crystal	space group	case	functional	CBM depth below vacuum [eV]
BiSbTe$_3$	P2$_1$/m, No. 11	atomically thin sheet, 1-layer-thick film	RPBE+D3	4.14